Calculated properties

r2SCAN+U gives the copper rhodium fluoride Cu6RhF12 [No. 148] a magnetization of 0.16 T and a P(E_F) of -100 %.
HSE06 gives Yb2Pd(BO3)2 [No. 2] a size of the largest magnetic moment inside any palladium atomic sphere of 0.73 μB and a size of the largest magnetic moment inside any ytterbium atomic sphere of 0.50 μB.
r2SCAN+rVV10 shifted to the HSE06 gap predicts that Ba8As4Br3Cl [No. 166] has a static refractive index n(0) of 2.37, an optical dielectric constant of 5.63, an index of refraction at 589 nm of 2.73, a long-wavelength refractive-index anisotropy of 0.023, an optical anisotropy Δn (589 nm) of 0.010 and a threshold energy for direct absorption of 1 per micrometer of 1.77 eV.
r²SCAN predicts that Li2Ba3PaO6 [P-3m1] has an electronic DOS at the Fermi energy of 0.13 per eV per atom.